Simulation summary

With transition-state theory on rev-vdW-DF2//r2SCAN+rVV10 (no better than guessing on published processes), we obtain for the initial uptake of tricarbonyl(trimethylenemethane)ruthenium after the inhibitor 3-hexyne (100 Pa; a full layer wherever it stays) on bare Ru(0001) versus amorphous Al2O3 with 7.2 OH per nm² (precursor at 10 Pa) (remark: this method missed its lab check on sticking probabilities; first steps on ideal surfaces, not a film's selectivity; one patch of a glass that a learned potential made; the limits are for a further step that takes 1 s or no time; the slab has a lower form; this approach missed its lab check on selectivity; uptake on Ru(0001) is rough) a lower limit of log10 of the uptake rate on Ru(0001) over that on Al2O3 (150 °C) of -15.3, a lower limit of log10 of the uptake rate on Ru(0001) over that on Al2O3 (250 °C) of -12.3, a lower limit of log10 of the uptake rate on Ru(0001) over that on Al2O3 (350 °C) of -10.2, a upper limit of log10 of the uptake rate on Ru(0001) over that on Al2O3 (150 °C) of -11.5, a upper limit of log10 of the uptake rate on Ru(0001) over that on Al2O3 (250 °C) of -9.2 and a upper limit of log10 of the uptake rate on Ru(0001) over that on Al2O3 (350 °C) of -6.7.